DFT results

[DFT-r2SCAN] CsK2BN2 (I4/mmm): average volume per atom = 21.1 Å^3/atom